Simulation summary

free-standing (100) slab of tetragonal (P42/nmc) HfO$_{2}$ with 8 cation layers, 1 O replaced with 1 NH per face per 37 Å² surface unit cell, indices based on a 3.6 × 3.6 × 5.2 Å unit cell by one-shot HSE06 on r²SCAN+rVV10 orbitals and geometries (remark: not checked against measurements; it may have no barrier to the lower form; rough, as the bare film leaves this phase; only metastable) => reaction energy relative to the bare film per O replaced by NH, with NH$_{3}$ consumed and H$_{2}$O released (negative if favorable) 1.721 eV
vacuum-separated Hf$_{0.5}$Zr$_{0.5}$O$_{2}$ (100) slab containing 6 cation planes and constructed from the antipolar orthorhombic structure (space group Pbca), indices in the a, b, c = 10.0, 5.2, 5.1 Å setting, Hf/Zr alternating plane by plane, after adsorption of 2 H$_{2}$O per side per 27 Å² cell by r²SCAN+rVV10 (remark: this method missed its lab check; the bare film is only metastable) => adsorption energy per H$_{2}$O relative to the bare film (negative if favorable) -1.924 eV
vacuum-separated ZrO$_{2}$ (010) slab containing 6 cation planes and constructed from the antipolar orthorhombic structure (space group Pbca), orientation given for a 10.1 × 5.3 × 5.1 Å bulk cell, top and bottom each with 2 × (O exchanged for 2 F) per 51 Å² by r²SCAN on r²SCAN+rVV10 geometries (remark: not checked against measurements; the bare film is only metastable) => ΔE$_{rxn}$ per O exchanged for 2 F (clean-slab reference, HF consumed, H$_{2}$O formed, negative if favored) -2.951 eV